{"formula": "CaSc2Ga6", "sg": "Immm", "xc": "DFT (r2SCAN)", "bare intraband plasma frequency ħω_p [eV]": 2.19, "minimum unscreened plasma energy over polarizations [eV]": 1.71, "lowest-energy plasmon [eV]": 13.96, "total solar absorptance of an opaque surface [%]": 48, "visible light transmittance of a 10 nm film [%]": 15, "width of the hyperbolic region [eV]": 0.14}
{"formula": "intermetallic Sr2Ca8Mg", "sg": "C2/m, #12", "xc": "DFT (r2SCAN)", "net spin moment [μ_B/atom]": 0.11}
{"formula": "niobium vanadium germanide Nb2V3Ge", "sg": "R-3m, #166", "xc": "DFT (r2SCAN)", "formation energy [eV atom⁻¹]": -0.27}
{"formula": "intermetallic PtZn2Al", "sg": "Pmmn, #59", "xc": "DFT (r2SCAN)", "bare intraband plasma frequency ħω_p [eV]": 6.53, "minimum unscreened plasma energy over polarizations [eV]": 5.64, "lowest-energy plasmon [eV]": 17.02, "localised surface plasmon Q factor (−ε1/ε2) for 633 nm light": 0.10, "total solar absorptance of an opaque surface [%]": 35, "visible light transmittance of a 10 nm film [%]": 25}